| crystal | symmetry | functional | min. optical phonon freq. at Γ (imag. as negative) [1/cm] |
|---|---|---|---|
| CSi₄ | R3m, No. 160 | GGA-PBEsol | 77.81 |